initially bare tetragonal SrTiO3(001), TiO2-ended, after adsorbing 2.5 HCl per nm², 1.21 nm² cell by r2SCAN+rVV10 (remark: from a provisional projection) -> mean ICOHP of the intact back bonds to Sr, Ti before the modification (surface O bonded to 1 H of the added atoms) -2.66 eV, mean ICOHP of the intact back bonds to Sr, Ti after the modification (surface O bonded to 1 H of the added atoms) -1.52 eV